Within DFT (PBEsol), an Al atom occupying a Hg lattice site (site 1 of 2) in Cd3Hg2Zn2S7 (Cm) (1 out of 6) is found to have a calculated width of the largest electronic gap close to EF of 0.489 eV and a calculated energy separation between the highest filled and lowest empty states of 0.000 eV.